First-principles data

thortveitite-type Co2As2O7(1 1 0), 14.9 Å film by r2SCAN meta-GGA (remark: doubtful: the cells may differ in a second way, such as a distortion that only some of them made, so their differences needn't come from the stated change) => ionization potential (IP) 5.76 eV
RhPdNi2Ge2 (rhodium palladium nickel germanide) (P4mm), neutral Ge monovacancy (next to 4 Ni, 1 Pd and 4 Rh), 24-atom cell, from the pure elements by SevenNet-l3i5 (machine-learned potential) => ΔEf 2.96 eV
Ba2AlTe4 (P21/m), Br substituting for Te (site 1 of 3), 1 in 16 by DFT-LDA (remark: doubtful) => density of states within about 0.4 eV of the Fermi energy 0.122 states/eV per atom
InGeBr3(10-10) (R-3), 8.4 Å film by optB88-vdW => E_vac − E_CBM 3.64 eV
Hf2Cu2Ga (P4/mbm) by HSE06 hybrid DFT => density of states within about 0.4 eV of the Fermi energy 0.436 states/eV per atom
W2IrRh (P4/mmm), (110) surface, 3.9 Å film by r2SCAN meta-GGA => γ_surf 3.25 J/m^2
ordered Cd0.75Hg0.25S0.75Se0.25 (Amm2), neutral Cd antisite on the Hg site, 32-atom cell, from the pure elements by GGA-PBEsol => ΔEf -0.89 eV
BaAg2SiSe2Te2(1 1 0) (Fmm2), 7.3 Å film by rMS-RPBEl => ionization potential (IP) 5.15 eV
Gd3YSc4O12 (gadolinium yttrium scandium oxide) (Pm) by GGA-PBEsol => compression modulus 175 GPa
ZnVAlO4 (Imma), neutral Al-on-Zn antisite, 28-atom cell by r2SCAN meta-GGA => density of states within about 0.4 eV of the Fermi energy 0.203 states/eV per atom, spin polarization near the Fermi level 100 %, net spin magnetisation per cell 9 μ_B, maximum local spin moment 1.855 μ_B
CoCl3 (C2/m) by rVV10 => V/N 20.4 Å3/atom
K2TlCl3 (potassium thallium chloride) (Immm), (0 0 1)-oriented surface, 13.3 Å film by HSE06 hybrid DFT => γ_surf 0.25 J/m^2